Calculated properties

Ru(dmbd)(CO) adsorbed on Ru(10-11), dmbd: 2,3-dimethylbutadiene by optB88-vdW//rev-vdW-DF2 (remark: the same calculation in rev-vdW-DF2 missed its lab check) => formation energy (reference phases: Ru(s), CH₄(g), H₂O(g), H₂(g)) 4.63 eV